compound	space group	method	enthalpy of formation [eV per atom]
Sc$_{4}$Ru$_{2}$Zn	#166	r²SCAN	-0.4
TaCo$_{2}$Rh	#123	r²SCAN	-0.3
Li$_{3}$Ag$_{3}$P$_{2}$S$_{8}$	#1	r²SCAN	-0.7
CH4CsN3	Pnma	r²SCAN+rVV10	-0.4
TaRh2Ir	P4/mmm	r²SCAN	-0.7
PbCrVO$_{5}$	#15	r²SCAN+U	-2.1
BaSr2Ag6	P6/mmm	r²SCAN	-0.3
Ba3Pd2Sn4	C2/m	r²SCAN	-0.7